Calculated properties

Within B3LYP+D3(BJ)-ATM, the (112̄0) surface plane of ordered Sc₀.₅In₀.₅N [P3m1] (5.3 Å thick) is found to have a calculated energy gap of 2.2 eV.
Within PBEsol, the neutral point defect Al_Ga (site 3 of 3) in ordered Ga₀.₇₅Al₀.₂₅P [P3m1] (32-site supercell, all Δμ = 0 relative to the elemental phases) is found to have a defect formation enthalpy ΔH_f of -0.3 eV.